Computed values

hexagonal Bi2Ge3O9 [P6_3/m], Ag-for-Bi substitution, 1 in 4 by r²SCAN -> substitution energy 5.60 eV
BeMgGe2N4 [Ama2] by vdW-DF2 -> electron band mass 0.26 m0
orthorhombic Ga8As5Sb3 [Pmm2] by r²SCAN -> lattice parameter along the a axis 4.138 angstrom, lattice constant b 8.278 angstrom, c 11.65 angstrom
tetragonal Al2MoW [P4mm] by HSE03+SOC -> DOS near E_F (about ±0.2 eV) 0.368 states/eV per atom, average electron speed at the Fermi level 5.225 10⁵ m/s
rhombohedral Ga2AgAu4La [R-3m], neutral interstitial La, 32-atom cell, from the pure elements by SOGGA11 (remark: doubtful: it includes the strain energy of another functional's geometry) -> formation enthalpy 0.93 eV
orthorhombic Pt2NiCo5Fe6 [Amm2] by r²SCAN -> magnetic moment per atom 2.02 μ_B/atom
monoclinic Nb2Te3 [C2/m], (010) slab, 3.6 Å film by r²SCAN -> IP 4.79 eV
hexagonal AlCrTi4N2 [P-6m2], neutral Cr on the Al site, 32-atom cell, from the pure elements by r²SCAN -> formation enthalpy 1.60 eV
cubic AgPtNb6 [Pm-3], Ni-for-Pt substitution, 1 in 4 by GGA-PBEsol -> DOS near E_F (about ±0.4 eV) 1.055 states/eV per atom
β-magnesium molybdate, Cr-for-Mg substitution (site 1 of 2), 1 in 4 by r²SCAN+rVV10 -> total magnetization of the cell 4 Bohr magnetons, maximum atom-resolved spin moment 3.056 Bohr magnetons
orthorhombic ZnNi3Ca2Si4 [C222], Pd-for-Ni substitution (4-fold site), 1 in 9 by GGA-PBEsol -> substitution energy -0.61 eV
monoclinic AlB2N3 [Pm], neutral Al vacancy (site 2 of 2), 48-atom cell by r²SCAN -> average outward movement of the atoms coordinating the defect site 0.149 angstrom, maximum atomic displacement in the host lattice 0.591 angstrom